First-principles data

| Crystal | Space group | System | Functional | Remark | Result |
|---|---|---|---|---|---|
| In₆GaAs₇ | I4̄m2 | Hg substitutional on In (site 1 of 3), 1 of 12 replaced | LDA | doubtful: it includes the strain energy of another functional's geometry | substitution energy 1.1 eV |
| InGa5AsSb5 | P2 | neutral As-on-Sb antisite (site 2 of 3), 24-atom cell | r²SCAN | - | calculated HOMO-LUMO gap 0.024 eV |
| HfPtSi | Pnma | Cu substitutional on Si, 1 of 8 replaced | r²SCAN | - | lattice constant a 6.541 angstrom; cell parameter along the b axis 3.891 angstrom; c 7.554 angstrom; doped-site bond distance d_avg, averaged over the 9 nearest neighbours 2.654 angstrom; relative variation of the volume per atom 0.147 % |
| InGaP2 | Cm | (010) surface, 10.0 Å film | mTASK | - | ionization potential (IP) 5.4 eV |
| In₃Al₂Sb₅ | R3m | Si substitutional on Al (site 2 of 2), 1 of 8 replaced | r²SCAN | - | lattice constant a 4.536 angstrom; c 55.34 angstrom; doped-site bond distance d_avg, averaged over the 4 nearest neighbours 2.702 angstrom; relative variation of the volume per atom 0.208 % |
| Ti₄NbC₃N₂ | R3̄m | - | HSE06 | - | mean density of states in a window of roughly ±0.4 eV centred on EF 0.235 states/eV per atom |
| SrLa2Al2Ge4 | Cm | - | PBEsol | - | mean density of states in a window of roughly ±0.4 eV centred on EF 0.459 states/eV per atom; mixing enthalpy with respect to C2/m Sr₃Al₂Ge₄ and C2/m La₃Al₂Ge₄ 26.01 meV atom⁻¹ |
| Mo2Re2S5Te3 | Pm | - | LDA | - | mean density of states in a window of roughly ±0.4 eV centred on EF 0.422 states/eV per atom |
| Zn2Ga3Al3 | Immm | - | HSE06 | doubtful: it includes the strain energy of another functional's geometry | ΔHf 0.1 eV per atom |
| Nb2PtSi2 | P4/mbm | - | vdW-DF2 | - | mean density of states in a window of roughly ±0.4 eV centred on EF 0.567 states/eV per atom |
| YHf₂Rh₃ | P4/mmm | neutral missing Y atom, supercell size: 24 atoms | r²SCAN | - | mean density of states in a window of roughly ±0.4 eV centred on EF 0.595 states/eV per atom |
| Ca₃ZrPd₄ (110) | P4/mmm | d_slab = 4.8 Å | HSE06 | doubtful: it includes the strain energy of another functional's geometry | surface energy σ 0.8 J m⁻² |